DFT results

1. InPaO4 (C2/c), gap: HSE06, wavelength: 589, thickness: 500: an independent-particle absorption spectrum (r2SCAN+rVV10, shifted to HSE06's gap) Abbe number V_d 26.9
2. Cu1 F9 Li7 (C2, monoclinic): r²SCAN (remark: the magnetic order is undecided) net magnetic moment μ 0.06 Bohr magnetons per atom
3. Ir1 Li1 Sn4 (I422, tetragonal): GGA-PBE net magnetic moment μ 0.00 Bohr magnetons per atom
4. Li2CoOS (Pmma): r²SCAN E_f -1.34 eV per atom
5. K2MnCl4 (Fd-3m): r2SCAN+U+rVV10 volume 29.9 A^3/atom
6. Co5 F14 (C2, monoclinic): r²SCAN net magnetic moment μ 0.16 Bohr magnetons per atom
7. H4 Mn1 N2 (C2/m, monoclinic): r²SCAN mass per unit volume 2.14 g/cc, formation energy with respect to competing phases 34 meV/atom, E_coh 3.53 eV per atom
8. Ba2 Co3 O8 (P1̄, triclinic): r2SCAN+U E_f -1.62 eV per atom